underdense amorphous InGaZnO4 of density 5.53 g/cm³, Zn atom (bonded to 4 O at 1.89 to 2.07 Å), no defects, quench #5 by r²SCAN (remark: such values missed their lab check; a learned potential made the glass) → nuclear quadrupole coupling constant C_Q of ⁶⁷Zn -20.7 MHz, EFG asymmetry parameter η 0.52
a-InGaZnO (In:Ga:Zn = 1:3:6), Zn atom (bonded to 4 O at 1.92 to 2.04 Å), no defects, quench #1 by r2SCAN with semicore states (remark: such values missed their lab check; a learned potential made the glass) → nuclear quadrupole coupling constant C_Q of ⁶⁷Zn 23.0 MHz
amorphous In-Ga-Zn oxide (In:Ga:Zn = 4:2:3), Zn atom (bonded to 4 O; 3.32 Å from the defect) at an O vacancy (charge +2; the missing O was bonded to 1 In, 1 Ga and 1 Zn; nearest metals Zn at 2.2 Å, In at 2.2 Å, Ga at 2.3 Å, Zn at 3.3 Å and In at 3.4 Å) by HSE06 on r2SCAN geometries (remark: such values missed their lab check; a learned potential made the glass; the sign means little, as η is near 1) → nuclear quadrupole coupling constant C_Q of ⁶⁷Zn -21.4 MHz
a-InGaZnO (In:Ga:Zn = 1:1:4), Zn atom (bonded to 4 O; to 5 O without the defect; 3.47 Å from the defect) at an O vacancy (charge 0; the missing O was bonded to 4 Zn; nearest metals Zn at 1.5 Å, Zn at 1.8 Å, Zn at 1.9 Å, Zn at 2.8 Å and Zn at 3.3 Å) by LAK on r2SCAN geometries (remark: such values missed their lab check; a learned potential made the glass) → nuclear quadrupole coupling constant C_Q of ⁶⁷Zn 41.1 MHz